Calculations on amorphous 68.2ZnO–13.6In2O3–18.2WO3 (mol%) with r2SCAN+rVV10 (remark: a learned potential made the glass) yield an amorphous limit of thermal conductivity (Cahill–Pohl) at 300 K of 0.84 W/mK, a κ_min (Cahill-Pohl, high-T limit) of 0.93 W/mK, a longitudinal elastic wave speed of 4.54 km/s and a transverse acoustic velocity of 2.25 km/s.
With r2SCAN, we obtain for a nitrogen dopant on an oxygen site (N_O) in amorphous La40O60 (average over sites) (remark: the same calculation in HSE06 failed its lab check; a learned potential made the glass) a (0/+1) defect level above the top of the valence band of 1.71 eV, a (−1/0) defect level above the top of the valence band of 1.31 eV and a (−1/+1) defect level above the top of the valence band of 1.51 eV.
Calculations on amorphous Sb38Ge24Se38 with r2SCAN+rVV10 (remark: a learned potential made the glass) yield a harmonic cV at 500 K of 0.262 J/g·K and a harmonic cV at 600 K of 0.263 J/g·K.
Calculations on amorphous 74.3TiO2–20.9PbO–4.7Nb2O5 (mol%) with r2SCAN+rVV10 (remark: a learned potential made the glass) yield an ε∞ of 5.39 and a static dielectric constant of 34.2.
Calculations on amorphous 97.4HfO2–2.6Al2O3 (mol%) with r2SCAN+rVV10 (remark: a learned potential made the glass) yield a material density of 9.187 g/cm3, a Young's modulus of 157.442 GPa, a mean cationic coordination number ⟨CN⟩ of 6.340, a bond length averaged over all bonds of 2.095 Å and a formation energy E_f of -3.704 eV/atom.
Calculations on Zr67Co33 glass with r2SCAN (remark: a learned potential made the glass) yield a harmonic cV at 100 K of 0.219 J/g·K, a harmonic cV at 150 K of 0.263 J/g·K, a harmonic cV at 200 K of 0.282 J/g·K, a harmonic cV at 250 K of 0.291 J/g·K, a harmonic cV at 300 K of 0.297 J/g·K and a harmonic cV at 400 K of 0.302 J/g·K.
Calculations on amorphous C46Si35B11H8 (2.698 g/cm3) with r2SCAN+rVV10 (remark: a learned potential made the glass) yield a harmonic cV at 500 K of 1.12 J/g·K and a harmonic cV at 600 K of 1.21 J/g·K.
Calculations on amorphous Zn58Si30W12 oxide with r2SCAN+rVV10 (remark: a learned potential made the glass) yield a material density of 4.64 g/cm3.
Calculations on amorphous Sb38S24Te24Se14 with r2SCAN+rVV10 (remark: a learned potential made the glass; this method failed its lab check; its conductivities tend to be low) yield a thermal conductivity (Allen-Feldman, 100 K) of 0.155 W/mK, a thermal conductivity (Allen-Feldman, 150 K) of 0.165 W/mK, a thermal conductivity (Allen-Feldman, 200 K) of 0.169 W/mK, a thermal conductivity (Allen-Feldman, 250 K) of 0.171 W/mK, a thermal conductivity (Allen-Feldman, 400 K) of 0.174 W/mK and a thermal conductivity (Allen-Feldman, 500 K) of 0.174 W/mK.
With r2SCAN+rVV10, we obtain for amorphous Si87O7C6 (2.470 g/cm3) (remark: a learned potential made the glass; this method failed its lab check; its conductivities tend to be low) an AF thermal conductivity at 300 K of 0.734 W/mK and a thermal diffusivity (300 K) of 0.409 mm²/s.
Calculations on amorphous 50Ta2O5–26.9Al2O3–8.3Bi2O3–14.8TiO2 (mol%) with r2SCAN+rVV10 (remark: a learned potential made the glass) yield a material density of 6.557 g/cm3, a Young's modulus of 94.857 GPa, a mean cationic coordination number ⟨CN⟩ of 5.291, a bond length averaged over all bonds of 1.958 Å and a formation energy E_f of -2.970 eV/atom.
With r2SCAN+rVV10, we obtain for amorphous B60Si40 at 2.282 g/cm³ (remark: a learned potential made the glass) a P of -3.7 GPa.
With r2SCAN+rVV10, we obtain for amorphous 48.4SnO2–13.7In2O3–27.3ZnO–10.6Al2O3 (mol%) (remark: a learned potential made the glass) a material density of 5.94 g/cm3.
With r2SCAN+rVV10, we obtain for amorphous C70Si30 (2.770 g/cm3) (remark: a learned potential made the glass) a P of 0.5 GPa.
With r2SCAN+rVV10, we obtain for amorphous Ge23Te77 (remark: a learned potential made the glass) a Born effective charge averaged over Ge atoms of 2.02 e and a Born effective charge averaged over Te atoms of -0.60 e.
With r2SCAN+rVV10, we obtain for amorphous Si61La30B9 oxide (remark: a learned potential made the glass) a material density of 3.727 g/cm3, a Young's modulus of 66.763 GPa, a mean cationic coordination number ⟨CN⟩ of 4.829, a bond length averaged over all bonds of 1.999 Å and a formation energy E_f of -3.199 eV/atom.
Calculations on amorphous Si51B36Al13 oxide with r2SCAN+rVV10 (remark: a learned potential made the glass; the cells have voids) yield a material density of 2.21 g/cm3.
Calculations on amorphous Si0.73Ba0.17Al0.1O0.501N0.853 with r2SCAN+rVV10 (remark: a learned potential made the glass) yield a material density of 3.433 g/cm3, a Young's modulus of 122.750 GPa, a mean cationic coordination number ⟨CN⟩ of 4.567, a bond length averaged over all bonds of 2.060 Å and a formation energy E_f of -1.831 eV/atom.
Calculations on amorphous Si55Al36Zr9 oxide with r2SCAN+rVV10 (remark: a learned potential made the glass) yield a Born effective charge averaged over Al atoms of 2.68 e, a Born effective charge averaged over O atoms of -1.72 e, a Born effective charge averaged over Si atoms of 3.21 e and a Born effective charge averaged over Zr atoms of 4.42 e.
With r2SCAN, we obtain for Cu46Zr46Al8 glass (remark: a learned potential made the glass; this method failed its lab check) a thermal conductivity (electronic + lattice) at 300 K of 4.89 W/mK, a ke (T = 300 K) of 4.29 W/mK and a vibrational thermal conductivity at 300 K of 0.59 W/mK.
Calculations on amorphous 41.8Al2O3–46.8SiO2–11.3SrO (mol%) with r2SCAN+rVV10 (remark: a learned potential made the glass) yield a Born effective charge averaged over Al atoms of 2.74 e, a Born effective charge averaged over O atoms of -1.76 e, a Born effective charge averaged over Si atoms of 3.12 e and a Born effective charge averaged over Sr atoms of 2.50 e.
Calculations on amorphous Sb9As7Se84 with r2SCAN+rVV10 (remark: a learned potential made the glass) yield a material density of 4.45 g/cm3.
Calculations on amorphous In18Sb6Se76 with r2SCAN+rVV10 (remark: a learned potential made the glass; this method failed its lab check; its conductivities tend to be low) yield an AF thermal conductivity at 300 K of 0.169 W/mK and a thermal diffusivity (300 K) of 0.124 mm²/s.
With r2SCAN+rVV10, we obtain for amorphous Al0.83Hf0.17O0.744N0.561 (remark: a learned potential made the glass) an ε∞ of 3.84 and a static dielectric constant of 11.6.